Calculated properties

LAK ΔSCF on r²SCAN geometries run on low-density a-InGaZnO4 model with ρ = 5.24 g·cm⁻³, In atom (with a share of the trapped electrons; neighbours O at 2.16, 2.25, 2.30 and 2.39 Å; nearest metal In at 3.04 Å; 5.12 Å from the defect) at an O vacancy holding one H (charge -1; as H on metal; the missing O was bonded to 1 In, 1 Ga and 1 Zn; nearest metals Ga at 1.8 Å, Zn at 2.1 Å, In at 2.3 Å, Zn at 2.9 Å and Zn at 3.2 Å) (remark: not checked against measurements; a learned potential made the glass; it may ionize in a larger cell; metals trap two of the electrons, and in HSE06 such forms are almost never as stable as charge +1; without the cell's charged background, about 0.2 eV higher per unit of positive charge) finished: In 3d XPS binding energy shift vs. the mean over In atoms in the defect-free film = -0.80 eV
PBEsol ΔSCF on r²SCAN geometries run on bixbyite diindium trioxide [#206], N substitutional on O adjacent to a Sn substitutional on In, charge 0, on the In site with 6 O at 2.18 Å, atom: In with 1 N at 2.12 Å and 5 O at 2.17 to 2.27 Å, 2.1 Å from the defect (remark: such values missed their lab check, which had only other elements) finished: In 3d BE shift referenced to the same crystallographic site in the pristine host = -0.27 eV, In 3d binding energy minus its site-averaged value in the defect-free lattice = -0.26 eV